Bi₃SbTe₆ (R3m) (-1% biaxial strain parallel to (0001)) was studied in PBE+D3(BJ), where its lattice constant a equals 4.310 Å, its lattice constant c equals 61.05 Å, its density equals 7.682 g/cm³, its mean distance to the nearest neighbour equals 3.074 Å, its shortest distance from Bi to its first shell of neighbours equals 3.055 Å and its longest distance from Bi to its first shell of neighbours equals 3.230 Å.
GeSiO4 (C2) (-1.5% uniaxial strain along [001], other dimensions held) was studied in GGA-PBEsol, where its hole mass (harmonic mean over directions) equals 4.211 m_e.
Within MACE-MPA-0+D3(BJ) (machine-learned potential), SrAl2HfO6 (R32) (remark: without LO-TO splitting) is found to have a highest zone-center phonon frequency of 799 cm⁻¹.
Within GGA-PBE, Hg4SnGeSe8 (C2) (+1.2% uniaxial strain along [010]) is found to have a longest distance from Sn to its first shell of neighbours of 2.585 Å and a mean transverse strain of -0.314 %.
Within PW91, MgH2 (Pnma) is found to have a calculated band gap of 1.96 eV.
BAlAsSb (Pmm2) (+0.5% uniaxial strain parallel to [010]) was studied in GGA-PBEsol, where its longest distance from As to its first shell of neighbours equals 2.435 Å and its mean transverse strain equals -0.104 %.
Within GGA-PBEsol, a free-standing 2D crystal of Sn₂SSe (+0.8% in-plane uniaxial strain perpendicular to the shortest lattice vector) is found to have an ionization potential of 4.51 eV.
In₂Sc₃Al₃N₈ (Cm) was studied in GGA-PBE, where its mean electron effective mass equals 0.29 electron masses.
NbRu₂Co (P4/mmm) was studied in GGA-PBEsol, where its density equals 10.97 g/cm³, its mean distance to the nearest neighbour equals 2.666 Å, its lattice constant a equals 3.770 Å, its lattice constant c equals 3.770 Å and its mean distance from the Nb site to its 12 nearest neighbours equals 2.666 Å.
Ge13Sn3 (Cm) was studied in LAK, where its density of states within about 0.4 eV of the Fermi level equals 0.038 states/eV per atom.
Ga₄P₃As (Amm2) (+0.75% uniaxial strain parallel to [100]) was studied in GGA-PBEsol (remark: doubtful), where its mean electronic relative permittivity equals 11.32 and its long-wavelength refractive index (mean over directions) equals 3.365.
Within GGA-PBEsol, NaMgAs (P4/nmm) (-0.5% uniaxial strain parallel to [100]) is found to have a lowest optical phonon at the zone centre (negative if imaginary) of 89.26 cm⁻¹.
BiSb₃Te₆ (R3̄m) was studied in r2SCAN+D4 (remark: doubtful: it includes the strain energy of another functional's geometry), where its formation energy equals -0.16 eV per atom.
CsRbGe₂Cl₆ (Pm) was studied in GGA-PBEsol, where its volume equals 31.7 Å³ per atom.
Within GGA-PBEsol, Si₅C₃Ge₂ (Cm) is found to have a lattice constant a of 11.96 Å, a lattice constant b of 3.165 Å, a lattice constant c of 8.650 Å, a density of 3.869 g/cm³, a mean distance to the nearest neighbour of 2.001 Å and a β of the conventional cell of 122.5 °.
TiTaO4 (I-4m2) was studied in SevenNet-0 (machine-learned potential), where its lowest optical phonon at the zone centre (negative if imaginary) equals 82.79 cm⁻¹.
MnFe6Pt (Cmmm) was studied in PET-OMat-S (machine-learned potential), where its lowest optical phonon at the zone centre (negative if imaginary) equals 120.1 cm⁻¹.
Within LDA, a free-standing 2D crystal of Cu₂Sb₂Se₅ is found to have a density of states within about 0.2 eV of the Fermi level of 0.626 states/eV per atom.
Fe₂CoNi (Pmmm) was studied in r2SCAN+rVV10, where its net magnetic moment equals 1.95 μB per atom.
Within GGA-PBEsol, ScGa₂N₃ (P3m1) is found to have a calculated band gap of 1.88 eV.
Within LDA, In₃Ga₂Sb₄As (R3m) is found to have a volume of 30.5 Å³ per atom.
HfZrN2 (P4/mmm) (+1% uniaxial strain along [100]) was studied in SevenNet-0 (machine-learned potential), where its energy relative to the unstrained cell equals 0.841 meV/atom and its uniaxial stress, positive in tension equals 2.269 GPa.
Within GGA-PBEsol, Mg2PtLi (P63/mmc) (on the lattice of Mg2PtPb) is found to have a density of states within about 0.2 eV of the Fermi level of 0.415 states/eV per atom.
rock-salt indium arsenide was studied in GFN1-xTB (tight binding), where its elastic constant C11 equals 287.0 GPa, its elastic constant C12 equals -5.44 GPa and its elastic constant C44 equals -4.84 GPa.